Computed values

Crystal, Space group, Functional, Remark, Mixing energy relative to Mg2Zn4SSe5 and Mg2Cd4SSe5 in the P3m1 structure [meV per atom]
Cd2 Mg2 S1 Se5 Zn2, "P3m1, no. 156", HSE06, doubtful: it includes the strain energy of another functional's geometry, 18.64
Cd3 Mg2 S1 Se5 Zn1, "P3m1, no. 156", PBEsol, doubtful: it includes the strain energy of another functional's geometry, 19.39